Calculated properties

RPBE run on W diffusion along the Σ11 (332)[1-10] symmetric tilt grain boundary in bcc Mo (remark: the same calculation in r2SCAN missed its lab check) finished: ΔE for moving the solute from its most stable bulk Mo site to the segregation site (negative = downhill) = 0.01 eV